Compound, System, Functional, Si-As Wiberg bond order (bond to the leaving group), Intrinsic atomic orbital charge on the central Si [e], Intrinsic atomic orbital charge on the leaving As [e], Si-F Wiberg bond order (new bond)
first intermediate in the aqueous cleavage of the Si-As bond of SiH2(OH)-AsH2 (a cluster model of arsenic-doped silicon) by HF with H3O⁺, "3 further explicit waters, etchant at 1 mol/L, its parts already together, associative path; at this point: adduct", ωB97M-V/SMD//B3LYP-D4, 0.96, 1.02, -0.09, 0.52